{"formula": "the gas-phase dissociation BClBr⁺ → BBr + Cl⁺", "xc": "ωB97M-V//ωB97X-D3(BJ)", "remark": "not checked against measurements", "ΔE_diss(0 K) [eV]": 9.37}
{"formula": "reaction Al(NCO)₃(g) + e⁻ → Al(NCO)₂⁻(g) + NCO(g)", "xc": "PBE0-D3(BJ)//ωB97X-D3(BJ)", "remark": "not checked against measurements", "thermochemical threshold at 0 K [eV]": 2.91}
{"formula": "HfZrO4", "sg": "Pc", "case": "La on Zr's site, polar orthorhombic phase, Hf and Zr in alternate (001) planes, charge 0, spin 1/2, about C1 symmetry, nucleus: Hf with 7 O at 2.02 to 2.27 Å, 4.02 Å from the atom with the most spin", "xc": "r2SCAN on HSE06 geometries", "remark": "a lower, rearranged state exists; the isotropic part lacks core polarization", "isotropic hyperfine coupling constant of ¹⁷⁷Hf [MHz]": 13.2, "dipolar ¹⁷⁷Hf hyperfine coupling constant T (A∥ = a_iso + 2T) [MHz]": 4.94}
{"formula": "amorphous Ta₂O₅ surface bearing 4.7 OH groups per nm²", "case": "reaction O-H* + MoO2(acac)2 → O-MoO(OH)(acac)2* (MoO2(acac)2 = bis(acetylacetonato)dioxomolybdenum), 1.27 nm² cell", "xc": "r2SCAN+rVV10", "remark": "one patch of a glass that a learned potential made; the slab has a lower form", "bond distance of the new H-O bond in the final state [Å]": 1.01, "bond distance of the new Mo-O bond in the final state [Å]": 2.10}
{"formula": "the gas-phase reaction Ta(NtBu)(NMe2)3 + HF → Ta(NtBu)F(NMe2)2 + HNMe2", "xc": "r2SCAN-D4//PBE0-D3(BJ)", "remark": "not checked against measurements; the reactants first form a complex; the barrier from the reactants' complex may be much higher", "enthalpy of activation at 298 K (one step, relative to separated reactants) [kJ/mol]": -41.6}
{"formula": "monoclinic HfO₂", "case": "Coᵢ center, charge +2, spin 1/2, about Ci symmetry, nucleus: Hf with 7 O at 2.05 to 2.23 Å and 1 Co at 2.53 Å, 2.53 Å from the atom with the most spin, mean of 2 alike", "xc": "PBEsol on HSE06 geometries", "remark": "hardly checked against measurements for such a metal; the isotropic part lacks core polarization", "isotropic hyperfine coupling constant of ¹⁷⁷Hf [MHz]": -1.57, "dipolar ¹⁷⁷Hf hyperfine coupling constant T (A∥ = a_iso + 2T) [MHz]": 0.32}
{"formula": "[MoO₂Cl₂(OH)]2- in aqueous media", "case": "trigonal bipyramidal, doublet", "xc": "ωB97M-V/SMD//B3LYP-D4 with 12 explicit outer waters", "total charge on the outer waters from IAO population analysis [e]": -0.46}
{"formula": "the first intermediate in the aqueous cleavage of the Ga-N bond of Ga(OH)2(H2O)-NHGa(OH)2(H2O) (a cluster model of GaN) by HF2⁻ with NH4⁺", "case": "3 further explicit waters, etchant at 1 mol/L, its parts already together, a path on which the metal first binds the new group; at this point: with the bond whole and a new group other than water on the metal", "xc": "B3LYP-D4/C-PCM", "distance between the central Ga and the leaving N [Å]": 1.972, "new Ga–F bond length [Å]": 1.839, "angle between the newly formed bond and the leaving-group bond [degrees]": 104}